Computed values

TaV₃N₃ in C2/m / PET-OMat-S (machine-learned potential) / volume: 10.2 Å³/atom
Hf₅Ge₃ in P6₃/mcm, point defect Au_Hf (15-fold site), 1 out of 20 / DFT-PBEsol / substitution energy: 1.57 eV
TaGaOBr3Cl in P1 / SevenNet-l3i5 (machine-learned potential) (remark: doubtful: it includes the strain energy of another functional's geometry) / energy of mixing from TaGaOCl4 and TaGaOBr4 in the C2 structure: -5.735 meV/atom
Nb₂Pt₉Au in P4/mmm, point defect Ti_Nb, 1 out of 8 / DFT-PBEsol / substitution energy: -0.89 eV
CdPo (110) surface in F4̄3m, 11.8 Å thick / r2SCAN+D3(BJ) / electron affinity: 4.16 eV
SnSi6CGe6 in P1 / r2SCAN+SOC / density of states within about 0.4 eV of the Fermi level: 0.067 states/eV per atom
VAu₁₅Cu₁₆ in I4/mmm / DFT (LDA) / density of states within about 0.4 eV of the Fermi level: 0.362 states/eV per atom / spin polarisation near the Fermi level: 13.18 % / largest spin moment on one atom: 2.225 μB
Co₂CuAgAl₄ in C222 / DFT-r2SCAN / density: 6.380 g/cm³ / mean distance to the nearest neighbour: 2.492 Å / lattice constant a: 5.076 Å / lattice constant b: 7.964 Å / lattice constant c: 5.115 Å / mean distance from Cu to its 8 nearest neighbours: 2.552 Å
CuAl₅, (110) slab, approx. thickness: 9 Å, orientation: {111} (parent cubic basis), substitution: In for outermost Al / DFT-PBEsol (remark: doubtful) / density of states within about 0.2 eV of the Fermi level: 0.358 states/eV per atom
Zr₃SnO₈ in Immm / GW (G₀W₀@r2SCAN) / calculated band gap: 4.39 eV
Sr₂ZnGa₃Al₄ in P4̄m2, point defect V_Sr⁰, supercell size: 40 atoms, reference: pure elements / BEEF-vdW (remark: doubtful: it includes the strain energy of another functional's geometry) / defect formation energy: 2.71 eV
Hf₆TiN₇ in R3̄, point defect V_N⁰ (next to 6 Hf), supercell size: 28 atoms, reference: pure elements / DFT-PBEsol (remark: doubtful) / defect formation energy: 3.38 eV
Cs₃Rb₂AuBi₂ in R3̄m / DFT (LDA) / bulk modulus: 20 GPa
InGaAsSb (010) surface in Cm, 4.3 Å thick / DFT-HSE06 / calculated band gap: 1.89 eV
Fe4Co3Pd in I4/mmm / DFT-r2SCAN (remark: doubtful: it relaxed to a cell whose proportions differ from the given one's by over 8%; without LO-TO splitting) / top optical phonon: 283 cm-1
Mg3Zn5O8 in Fmm2, Cu substituting for Mg (site 2 of 2), 1 in 6 / rVV10 / calculated widest gap near the Fermi level: 0.580 eV / calculated gap between filled and empty levels: 0.580 eV